Computed values

The (210) surface of Ba₄TiP₄ (space group P4̄3n) (top layer P (out of Ba₅P₂), then Ba, P, Ba₂P (out of Ba₅P), Ti, 4 Ba (out of Ba₅P) and P and, on the other side, top layer BaP (out of Ba₅P), then 3 Ba (out of Ba₅P), BaP (out of Ba₂P), BaP₅, Ti, Ba₅P (out of Ba₅P₂) and Ba₂P₅) was studied in r2SCAN+rVV10, where its mean surface energy equals 0.81 J/m², its filled surface states above valence top equals 0.45 eV, its empty surface states below conduction bottom equals 0.48 eV and its mean tensile surface stress averaged over directions equals 0.4 N/m.

The (101) surface of ErTiGe (space group P4/nmm) (ending in Er over Er and, on the other side, ending in Ti over 2 Ge) was studied in r2SCAN, where its mean surface energy equals 1.78 J/m² and its mean tensile surface stress averaged over directions equals 0.7 N/m.

The (021) surface of Ti₄InN (space group Cmcm) (top layer Ti, then TiN, Ti and TiN and, on the other side, top layer Ti, then In) was studied in r2SCAN, where its mean surface energy equals 1.82 J/m² and its mean tensile surface stress averaged over directions equals 1.7 N/m.

The (0001) surface of Ti₃Bi₂ (space group R3̄m) (top layer 2 Bi, then Bi and, on the other side, top layer Bi, then 3 Ti) was studied in r2SCAN, where its mean surface energy equals 0.83 J/m² and its mean tensile surface stress averaged over directions equals 1.5 N/m.

Within r2SCAN, the (101) surface of LaAuGa (space group Imm2) (top layer half a layer of Au, then La and, on the other side, top layer half a layer of Au, then 2 Ga) is found to have a mean surface energy of 1.32 J/m² and a mean tensile surface stress averaged over directions of 0.1 N/m.

Within r2SCAN, the (101) surface of BaMg₄Zn (space group Pmma) (top layer Ba, then Mg and, on the other side, top layer Mg, then Ba) is found to have a mean surface energy of 0.69 J/m² and a mean tensile surface stress averaged over directions of 0.5 N/m.

Within r2SCAN, the (110) surface of Ti₃Sn₇O₂₀ (space group Cmmm) (top layer 5 O, then Ti₂Sn₃ and, on the other side, top layer 5 O, then TiSn₄) is found to have a mean surface energy of 1.27 J/m² and a mean tensile surface stress averaged over directions of 1.2 N/m.

Within r2SCAN, the (112) surface of Cu3SiO4 (space group I-42m) (ending in O over Cu3Si and, on the other side, ending in 3 O over Cu3Si) is found to have a mean surface energy of 0.80 J/m² and a mean tensile surface stress averaged over directions of 0.4 N/m.

Within r2SCAN, the (0001) surface of Hf₂VFe₃ (space group R3̄m) (top layer 3 Fe, then Hf and, on the other side, top layer Hf, then V) is found to have a mean surface energy of 2.61 J/m² and a mean tensile surface stress averaged over directions of 0.7 N/m.

Within r2SCAN, the (111) surface of MnAuSn (space group F4̄3m) (top layer Sn, then Au and, on the other side, top layer Mn, then Au) is found to have a mean surface energy of 1.00 J/m² and a mean tensile surface stress averaged over directions of -0.8 N/m.

The (101) surface of Ag₂GaAlTe₄ (space group I4̄) (top layer Te, then Ga and, on the other side, top layer Ag, then Te, Ag, Te and Al) was studied in r2SCAN+rVV10, where its mean surface energy equals 0.43 J/m² and its mean tensile surface stress averaged over directions equals 0.2 N/m.

The (101) surface of In2Se2S (space group I41md) (ending in half a plane of In over S and, on the other side, ending in half a plane of In over 3 Se) was studied in r2SCAN+rVV10, where its mean surface energy equals 0.51 J/m² and its mean tensile surface stress averaged over directions equals 0.3 N/m.